Calculated properties

We ran r2SCAN, of the electrons alone, at long wavelengths on BaHfTeSe2 (Pnma) and found that its birefringence δ is 0.170 and its RI is 3.253.